Formula  Symmetry  Case  Functional  Remark  [ρ(B) − ρ(0)]/ρ(0) (orbital, B ⊥ J, mean of three axes, Bλ = 100 T nm) [%]  [ρ(B) − ρ(0)]/ρ(0) (orbital, B ⊥ J, mean of three axes, Bλ = 1000 T nm) [%]  Longitudinal orbital MR ratio [ρ(B) − ρ(0)]/ρ(0) at Bℓ = 100 T nm, three-axis mean [%]  Longitudinal orbital MR ratio [ρ(B) − ρ(0)]/ρ(0) at Bℓ = 1000 T nm, three-axis mean [%]
LiRuIn₂ intermetallic  Fm3̄m, cubic  r2SCAN structure  r2SCAN + Boltzmann transport with a constant mean free path  not checked against measurements  0.39  16  0.22  7.8
NaHg intermetallic  Cmcm, orthorhombic  r2SCAN structure, axes c < a < b  LAK + Boltzmann transport with a constant mean free path  not checked against measurements  3.4  69  1.5  23
CaCu₄In intermetallic  F4̄3m, cubic  r2SCAN structure  r2SCAN + Boltzmann transport with a constant mean free path  not checked against measurements  1.1  31  0.57  13
HfOs₂ Laves phase  -  r2SCAN structure  LAK + Boltzmann transport with a constant mean free path  not checked against measurements  2.3  67  1.1  25
sodium palladium hydride Na₂PdH₂  I4/mmm, tetragonal  r2SCAN structure  LAK + Boltzmann transport with a constant mean free path  not checked against measurements  3.0  140  1.0  8.9
strontium copper germanide SrCu₂Ge₂  I4/mmm, tetragonal  r2SCAN structure  LAK + Boltzmann transport with a constant mean free path  not checked against measurements  0.67  21  0.19  7.3
orthorhombic osmium diboride  -  r2SCAN structure, axes a < c < b  LAK + Boltzmann transport with a constant mean free path  not checked against measurements  0.59  23  0.16  6.0
La3Pt2  R-3  r2SCAN structure  r2SCAN + Boltzmann transport with a constant mean free path  not checked against measurements  6.7  130  4.0  62
scandium ruthenium phosphide Sc₂Ru₁₂P₇  P6̄, hexagonal  r2SCAN structure  r2SCAN + Boltzmann transport with a constant mean free path  not checked against measurements  2.2  61  1.2  27
kotulskite (palladium monotelluride)  -  r2SCAN structure  r2SCAN + SOC + Boltzmann transport with a constant mean free path  not checked against measurements  2.2  46  1.3  22
Hf5NiSn3  P63/mcm  r2SCAN structure  PBEsol + Boltzmann transport with a constant mean free path  not checked against measurements  4.8  100  2.9  41
niobium phosphide Nb₇P₄  C2/m, monoclinic  r2SCAN structure, axes b < c < a  LAK + Boltzmann transport with a constant mean free path  not checked against measurements  5.8  100  3.5  47
lithium nickel silicide LiNi₂Si  Fm3̄m, cubic  r2SCAN structure  HSE06 + Boltzmann transport with a constant mean free path  not checked against measurements  0.74  19  0.13  3.8
CsCl-type LiTl  -  r2SCAN structure  HSE06 + Boltzmann transport with a constant mean free path  not checked against measurements  0.95  28  0.56  16
La3InC  Pm-3m  r2SCAN structure  r2SCAN + Boltzmann transport with a constant mean free path  not checked against measurements  5.7  110  2.9  23
chalcopyrite TlCuSe₂  -  r2SCAN structure  PBEsol + Boltzmann transport with a constant mean free path  not checked against measurements; its Fermi surface is small, so slight doping could change this greatly; it has a gap, or nearly one, in some functional, so may be no metal  6.9  240  2.7  22
LuZnSn2  P4/nmm  r2SCAN structure  r2SCAN + SOC + Boltzmann transport with a constant mean free path  not checked against measurements  2.7  66  1.6  35
L10 titanium aluminide  -  r2SCAN structure  PBEsol + Boltzmann transport with a constant mean free path  not checked against measurements  0.68  21  0.35  11
Y₃Os intermetallic  Pnma, orthorhombic  r2SCAN structure, axes c < a < b  HSE06 + Boltzmann transport with a constant mean free path  not checked against measurements  4.0  88  2.6  45
yttrium cobalt silicide YCo₂Si₂  I4/mmm, tetragonal  r2SCAN structure  PBEsol + Boltzmann transport with a constant mean free path  not checked against measurements  0.60  20  0.23  11
LaZnGa  P63/mmc  r2SCAN structure  LAK + Boltzmann transport with a constant mean free path  not checked against measurements  2.0  65  0.68  12
Lu₅Pb₃ intermetallic  P6₃/mcm, hexagonal  r2SCAN structure  PBEsol + Boltzmann transport with a constant mean free path  not checked against measurements  3.0  60  1.3  20
strontium  Im3̄m, cubic  r2SCAN structure  r2SCAN + Boltzmann transport with a constant mean free path  not checked against measurements  4.2  95  3.5  79
niobium rhenium silicide NbReSi  Ima2, orthorhombic  r2SCAN structure, axes c < a < b  PBEsol + Boltzmann transport with a constant mean free path  not checked against measurements  2.4  70  0.92  18